Computed values

Within RPBE//r2SCAN+rVV10, the reaction CH3(g) + H* → CH4(g) (abstraction by a radical) at a surface N atom on H-covered InN(000-1) (H on three top atoms in four, 1.30 nm² cell) (remark: not checked against measurements) is found to have a binding energy before reaction (negative if bound) of 0.00 eV, a reaction energy from separated reactants to separated products of -0.13 eV, an E(adsorbed products) − E(separated reactants), before desorption of -0.05 eV and a desorption energy of the gas-phase product of -0.08 eV.